DFT-PBEsol run on β-NiAl, (110) in-plane biaxial strain of +0.8% finished: density = 6.001 g/cm³, mean distance to the nearest neighbour = 2.477 Å, shortest distance from Al to its first shell of neighbours = 2.477 Å, longest distance from Al to its first shell of neighbours = 2.499 Å, strain normal to the (110) plane = -0.545 % [observed: unstrained NiAl (B2, Pm-3m): density 5.9 g/cm³]